First-principles data

GaInCu₂Te₄ (I-4, tetragonal), at 300 K
functional: r²SCAN+rVV10
intragrain lattice thermal conductivity along a for a grain size of 100 nm: 4.0 W/(m·K)
phonon thermal conductivity in the b direction inside one 100 nm grain: 4.0 W/(m·K)
grain-interior phonon thermal conductivity parallel to c at 100 nm grain size: 3.4 W/(m·K)

C₈H₁₆Au₂N₈Zn (C2/m, monoclinic)
functional: r²SCAN+rVV10
first moment of the normalized zinc partial phonon density of states: 140 cm^-1
first moment of the normalized gold partial phonon density of states: 79 cm^-1
first moment of the normalized carbon partial phonon density of states: 758 cm^-1
first moment of the normalized nitrogen partial phonon density of states: 582 cm^-1
first moment of the normalized hydrogen partial phonon density of states: 1739 cm^-1

sodalite-type Al₃Li₄Ge₃O₁₂Br
functional: r²SCAN
pressure coefficient of the highest-frequency mode: 3.4 cm-1/GPa
mode Grüneisen parameter of the highest-frequency phonon: 0.21
smallest Gruneisen parameter of phonon modes at 50 cm-1 and above: -1.1
B0: 56 GPa

TaCu₃TeSe₂S (Cm, monoclinic), free carriers (electrons)
functional: HSE06 with spin–orbit coupling
thermopower S with 1e+18 carriers/cm³ at room temperature: -632 uV/K
thermopower S with 1e+19 carriers/cm³ at room temperature: -435 uV/K
thermopower S with 1e+20 carriers/cm³ at room temperature: -242 uV/K
thermopower S with 1e+21 carriers/cm³ at room temperature: -77 uV/K